With PBEsol, we obtain for wurtz-stannite copper zinc silicon sulfide (-3.6% biaxial strain in the (001) plane) a longest distance from S to its first shell of neighbours of 2.307 Å and a strain normal to the (001) plane of 2.521 %.

With PBEsol, we obtain for CrCS in Pmn21, orthorhombic (-0.8% biaxial strain in the (001) plane) a longest distance from S to its first shell of neighbours of 1.715 Å and a strain normal to the (001) plane of 0.460 %.

Calculations on PbHfS3 in Pnma, orthorhombic (-0.5% uniaxial strain along [010]) with PBE yield a longest distance from S to its first shell of neighbours of 2.727 Å and a mean transverse strain of 0.182 %.

Calculations on Mg3ZnS3Se in Pmm2, orthorhombic with PBEsol yield a longest distance from S to its first shell of neighbours of 2.463 Å.

Calculations on Pd2Se3S in P21 (+1% uniaxial strain along [010]) with rev-vdW-DF2 yield a longest distance from S to its first shell of neighbours of 2.390 Å and a mean transverse strain of -0.591 %.

With PBE+D3(BJ), we obtain for HfZrTa2S8 in P2/m, monoclinic (-2% uniaxial strain along [010]) a longest distance from S to its first shell of neighbours of 2.552 Å and a mean transverse strain of 0.308 %.

With rev-vdW-DF2, we obtain for Ge4SSe3 in Pm, monoclinic (-0.5% uniaxial strain along [010]) a longest distance from S to its first shell of neighbours of 2.501 Å and a mean transverse strain of 0.224 %.

With r²SCAN+D3(BJ), we obtain for W2Mo2S3Se5 in Cm, monoclinic (-1% biaxial strain in the (100) plane) a longest distance from S to its first shell of neighbours of 2.414 Å and a strain normal to the (100) plane of 0.423 %.

Calculations on SnSSe in Cm, monoclinic (-1% biaxial strain in the (001) plane) with r²SCAN+D3(BJ) yield a longest distance from S to its first shell of neighbours of 2.610 Å and a strain normal to the (001) plane of 0.649 %.

With r2SCAN, we obtain for laffittite (AgHgAsS3) (-4.5% biaxial strain in the (001) plane) a longest distance from S to its first shell of neighbours of 3.027 Å and a strain normal to the (001) plane of 6.069 %.

With PBEsol, we obtain for Sr3Nb2S7 in C2/m, monoclinic (at 2 GPa) a longest distance from S to its first shell of neighbours of 2.449 Å and a change in volume of -2.403 %.

With rVV10, we obtain for Ge2SSe in Pmn21, orthorhombic (at 4.5 GPa) a longest distance from S to its first shell of neighbours of 2.499 Å and a change in volume of -10.60 %.